DFT results

Compound; Case; Theory; Remark; Result
Rh(CH2CHCH2)(CO)* → Rh(CH2CHCH2)* + CO* over the Si-terminated (011) facet of RhSi (MnP-type structure, b < a < c); -; harmonic transition-state theory on rev-vdW-DF2; "this method missed its lab check on barriers; only an estimate, as no saddle converged"; "log10 of the forward rate constant in s⁻¹ at 200 °C -2.2; log10 of the forward rate constant in s⁻¹ at 300 °C 0.3; log10 of the forward rate constant in s⁻¹ at 400 °C 2.1; log10 of the backward rate constant in site⁻¹ s⁻¹ at 300 °C and unit coverages 3.9"
Rh(C2H4)Cl2* → RhCl2* + C2H4* on Al/Rh-terminated RhAl(110); -; harmonic transition-state theory on RPBE//rev-vdW-DF2; DFT didn't follow the whole path; "log10 of the forward rate constant in s⁻¹ at 200 °C 6.3; log10 of the forward rate constant in s⁻¹ at 300 °C 7.6; log10 of the forward rate constant in s⁻¹ at 400 °C 8.5; log10 of the backward rate constant in site⁻¹ s⁻¹ at 300 °C and unit coverages 4.1"
third transition state in the aqueous cleavage of the Si-Si bond of SiF3-Si(SiH3)3 (a cluster model of silicon) by OH⁻; "3 further explicit waters, etchant at 1 mol/L, associative path; at this point: H transfer"; B3LYP-D4/C-PCM; -; "length of the Si–Si bond to the leaving group 4.742 Å; magnitude of the imaginary vibrational frequency 467 1/cm"
Ge-doped t-ZrO2 (P42/nmc) with 3.12% cation substitution and 3.12% of O sites vacant, the vacancies left uncompensated; no applied stress, one SQS realization with cell contents Zr31GeO62; r2SCAN+rVV10; -; "effective coordination number (ECN) of Ge 2.2; average bond distance of Ge to its bonded neighbors 2.055 Å; effective coordination number (ECN) of Zr 6.5; average bond distance of Zr to its bonded neighbors 2.147 Å; effective coordination number (ECN) of O 3.3; average bond distance of O to its bonded neighbors 2.148 Å"
aluminum nitride; vacancy–boron defect pair (v_Al–B_Al), charge -2, spin 1/2, about C1 symmetry, nucleus: Al with 4 N at 1.87 to 1.95 Å, 1.95 Å from the atom with the most spin; DD-PBE0 on HSE06 geometries; the isotropic part lacks core polarization; "a_iso(²⁷Al) -25.6 MHz; ²⁷Al dipolar hyperfine coupling b (A∥ = a_iso + 2b) 0.91 MHz"
Ru/Si-terminated RuSi(110) (CsCl structure) with one Si atom at a depth of 2.1 Å replaced by Hf; -; RPBE on rescaled rev-vdW-DF2 geometries; the same calculation in rev-vdW-DF2 missed its lab check on pure metals; "substitution energy of Hf for Si relative to bulk Hf and bulk Si -0.41 eV; solute segregation energy (zero at the corresponding site 4.2 Å deep, negative where this site is more stable) -0.13 eV"
clean TiN (100) facet; reaction W(CO)6 → W(CO)5* + CO*, 10 Pa gas pressure, 1.16 nm² cell; transition-state theory on rev-vdW-DF2//r2SCAN+rVV10; "this method missed its lab check on sticking probabilities; the product can fall back, so it assumes a further step that takes 1 s"; "log10(net TOF / s⁻¹) at 150 °C, without competing reactions -1.6; log10(net TOF / s⁻¹) at 250 °C, without competing reactions -4.2; log10(net TOF / s⁻¹) at 350 °C, without competing reactions -5.9; log10(net TOF / s⁻¹) at 450 °C, without competing reactions -7.1"
amorphous In-Ga-Zn-O (In:Ga:Zn = 3:1:1); O atom (bonded to 2 In and 2 Zn at 1.92 to 2.18 Å), defect-free quenched configuration #4; HSE06 on r2SCAN geometries; "such values missed their lab check; a learned potential made the glass"; ¹⁷O C_Q 2.73 MHz